r2SCAN+U gives tetragonal NiMg30CaO32 (P4/mmm) an effective density of valence states at 300 K of 2.2e+20 per cm³, a distance to the next valence band of its spin of 0.05 eV and a distance to the valence top of the other spin of 0.44 eV.
r2SCAN predicts that rhombohedral FeMnN2 (R3m) has a mean spins with what they induce (Mn) of 3 μB and a mean spins with what they induce (Fe) of 3.58 μB.
r2SCAN predicts that monoclinic Mn8NbZr3 (Cm) has a site moments (Nb) of -0.72 μB.
r2SCAN gives monoclinic Nb2RbPS10 (Pc) a shear modulus of 8.5 GPa, a Young's modulus of 21.6 GPa, a Poisson ratio of 0.27, a density of 2.96 g/cm³, a hydrostatic bulk modulus of 11.7 GPa and a universal anisotropy index of 5.5.
r2SCAN+U predicts that orthorhombic NiLaB3O7 (Cmme) has a mean Bader basin volume (La) of 17.8 Å³, a mean Bader basin volume (Ni) of 8.8 Å³, a mean Bader basin volume (B) of 1.2 Å³ and a mean Bader basin volume (O) of 11.3 Å³.
r2SCAN gives orthorhombic ZnAu2Y6 (Immm) a mean Bader basin volume (Y) of 22.4 Å³, a mean Bader basin volume (Au) of 34.6 Å³ and a mean Bader basin volume (Zn) of 39.4 Å³.
r2SCAN predicts that orthorhombic PdMo3Ti4 (Pmmm) has a states at the Fermi level of 1.05 per eV per atom.
r2SCAN+rVV10 gives Y3ScSb2 (Ibam) a quadrupole coupling size (Sb) of 40.1 MHz and a highest NQR line (Sb) of 11.3 MHz.